{"compound": "RhTi2N", "space_group": "R-3m, No. 166", "method": "DFT-PBEsol", "remark": "without LO-TO splitting", "highest phonon wavenumber at q = 0 (without LO–TO splitting) [1/cm]": 607}
{"compound": "CdNi4Sb", "space_group": "C2/m, No. 12", "method": "DFT-PBEsol", "remark": "without LO-TO splitting", "highest phonon wavenumber at q = 0 (without LO–TO splitting) [1/cm]": 236}